DFT (r2SCAN) predicts that monoclinic ordered InTe0.4Se0.2S0.4 (space group C2/m) has an a-axis lattice constant of 7.213 Å, a b of 4.164 Å and a c lattice constant of 17.71 Å.
DFT (r2SCAN) predicts that a neutral Fe vacancy defect (next to 6 Fe and 2 Ti) in cubic intermetallic TiFe7 (space group Im-3m) (supercell size: 32 atoms) (remark: doubtful) has a density of states N(E) averaged over approximately E_F ± 0.4 eV of 0.704 states/eV per atom, a spin polarisation in the vicinity of the Fermi level of -50.70 %, a total magnetic moment per cell of 60.98 μB and a maximum spin magnetic moment on a single atom of 2.782 μB.
DFT (r2SCAN) gives the (010) face of orthorhombic HfNiGe (hafnium nickel germanide) (space group Pnma) (film 7.7 angstroms in thickness) a surface energy of 2.32 J/m².
vdW-DF3-opt2 gives tetragonal Mg4Rh5Ge (magnesium rhodium germanide) (space group P4/mmm) (remark: doubtful: it includes the strain energy of another functional's geometry) a ΔE_f of -0.50 eV per atom.
DFT (PBEsol) predicts that the (100) orthorhombic Al2InNP2 surface (space group Imm2) (film 3.8 angstroms in thickness) has a computed minimum direct band gap of 2.567 eV.
HSEsol predicts that the (11-20) trigonal ZnHg2STe2 surface (space group P3m1) (film 4.4 angstroms in thickness) has a computed band gap E_g of 2.31 eV.
v2-sregTM predicts that the (100) tetragonal intermetallic Co2NiAl5 surface (space group I4mm) (film 5.9 angstroms in thickness) has a WF of 4.62 eV.
BEEF-vdW predicts that Sn substituting for Sb in Ba2SrSb2 (space group P-3m1) (1 in 12) (remark: doubtful: it includes the strain energy of another functional's geometry) has an energy of substitution of 1.52 eV.
MACE-MPA-0 (machine-learned potential) predicts that monoclinic ordered Rb2Te0.5S0.5Se2 (space group Cm) has a ΔE_f of -0.80 eV per atom.
PET-MAD-S 1.6 (machine-learned potential) predicts that the (010) monoclinic ordered Mg0.5Zn0.5S0.75Te0.25 surface (space group Cm) (film 6.0 angstroms in thickness) has a surface energy of 0.47 J/m².
DFT (PBEsol) gives MgZr3Pt2PdAl2 (space group Amm2) a Debye temperature from elastic constants of 282.4 K.
DD-RSH-CAM predicts that tetragonal LiAgGa2S4 (lithium silver gallium sulfide) (space group I-4) has a computed maximum gap around the Fermi energy of 3.737 eV and a computed energy separation between the highest filled and lowest empty states of 3.737 eV.